Simulation summary

We ran AM05 on La3Cd (space group Pm-3m) and found that its volume is 30.8 Å³ per atom.
When InP3Sb4 (space group Cm) (on the lattice of InB3Sb4) is calculated with PBEsol, the lowest optical phonon at the zone centre (negative if imaginary) is 44.04 cm⁻¹.